formula & space group & case & functional & remark & result \\
\hline
stibioclaudetite (AsO3Sb) & - & - & HSE06+D3 & - & calculated band-gap energy 4.5 eV \\
Au2(SO4)3 & Cc & - & G0W0 from r²SCAN (with r²SCAN's spin-orbit coupling added) & - & calculated lowest direct G₀W₀ quasiparticle gap including SOC 3.73 eV; calculated Eg,dir − Eg (G0W0+SOC) 0.00 eV \\
AsPb2S2Zr2 & No. 164 & - & r²SCAN+rVV10 & - & theoretical density 6.98 g/cm³; formation energy with respect to competing phases 90 meV atom⁻¹; atomisation energy per atom 5.00 eV/atom; Fermi-level density of states 0.42 per eV per atom \\
Ti2Ir & I4/mmm & - & anisotropic Eliashberg theory in PBEsol & - & Tc obtained by solving the anisotropic Eliashberg equations 0.0 K \\
ClOSc & No. 59 & - & r²SCAN & - & highest zone-centre vibrational wavenumber excluding the longitudinal-optical (LO) shift 585 cm⁻¹; phonon frequency ω of the strongest Raman-active mode with 120 < ω < 400 cm⁻¹ 200 cm⁻¹; absolute Raman efficiency of the dominant line in the 120–400 cm⁻¹ window 141.7 10⁻⁹ per cm and steradian; differential Raman cross-section per unit volume summed over all non-LO lines between 120 and 400 cm⁻¹ 298.5 10⁻⁹ per cm and steradian; area of the most intense Raman band in the 120–400 cm⁻¹ range as a percentage of the full-spectrum area 31 % \\
GeSi2Y2 & No. 71 & - & anisotropic Eliashberg theory in r²SCAN & - & anisotropic Migdal–Eliashberg critical temperature Tc calculated with r²SCAN 0.1 K \\
FeLiSe2 & No. 122 & - & r²SCANh & - & energy gap at the r²SCANh level 2.03 eV; offset of the lowest direct bandgap above the fundamental bandgap with the r2SCANh hybrid functional 0.15 eV \\
AgCl5Li4 & No. 12 & - & r²SCAN+rVV10 & - & E_f -1.8 eV/atom \\
MgNaSn & No. 194 & - & r²SCAN+rVV10 & - & magnetic moment per atom 0.0 μ_B/atom \\
As2Ba2Hg & No. 72 & - & an independent-particle absorption spectrum (r²SCAN+rVV10, shifted to HSE06's gap) & by direct transitions alone, 0.42 eV above the indirect gap & absorption onset (α = 1 μm⁻¹) 1.25 eV \\
CdGeO3 ilmenite & - & carriers: electrons & a model fitted to full electron-phonon transport (PBEsol, on bands fitted to HSE06's) & - & peak directionally averaged thermoelectric power factor for electrons, predicted by a model fit to full matrix elements 4.2 μW/(cm K²) \\
Zr4P3Te2 & R-3m & - & r²SCAN+rVV10 & - & formation energy with respect to competing phases 73 meV atom⁻¹; atomisation energy per atom 5.74 eV/atom; Fermi-level density of states 0.43 per eV per atom \\
CaCdPI & P63mc & gap: HSE06, wavelength: 589, thickness: 500 & r²SCAN with independent particles and HSE06's gap, where absorption reaches 1 per μm & - & absorption onset (α = 1 μm⁻¹) 2.28 eV \\
behierite (BO4Ta) & - & temperature: 300 & Boltzmann equation in PET-MAD, on a structure that the potential relaxed and DFT didn't & - & coherence fraction κC/κL at 300 K (MLIP, BTE) 1 %; relative contribution of four-phonon processes to the scattering of heat-carrying modes at 300 K, from the Boltzmann transport equation with a machine-learned potential 3 %; thermal-conductivity-weighted median phonon mean free path at 300 K from the BTE with a machine-learning interatomic potential 179.1 nm \\
AgP2 & P21/c & - & DD-r²SCANH with spin-orbit coupling & - & calculated band-gap energy 1.2 eV \\
Br8CdTl2 & No. 147 & - & r²SCAN & - & largest principal effective mass of holes 8.43 mₑ; energy separation between the highest and second-highest valence bands at the VBM k-point 0.34 eV; minimum energy separation to the next conduction band for states near the CBM 0.62 eV; smallest separation ΔE_min to the next band for near-edge hole states 0.06 eV; average intralayer effective mass of electrons at the r²SCAN level 0.33 mₑ \\